DFT results

crystal, space group, case, theory, strain energy per atom [meV atom⁻¹], mean in-plane stress σ_∥ (positive = tensile) [GPa]
Li4Cl3Br, Pm-3m, -1.2% biaxial strain in the (001) plane, GGA-PBEsol, 1.080, -0.865